Calculated properties

Q: What does r2SCAN give for AlAs [F-43m, no. 216] (in compression along [111], other stresses relaxed) (remark: not checked against measurements; approximate; only a few wavevectors were tested)?
A: The σ_true at first loss of stability (by phonon softening) is 24.4 GPa and the engineering compression strain at which the crystal first becomes unstable is 18.8 %.

Q: What does r2SCAN give for Ru [Fm-3m, no. 225] (in uniaxial strain normal to (111), lateral lattice held) (remark: not checked against measurements; run without spin, though a magnetic state lies lower at the highest stress; approximate; only a few wavevectors were tested)?
A: The σ_true at first loss of stability (by phonon softening) is 18.5 GPa and the tensile engineering strain at first instability is 3.1 %.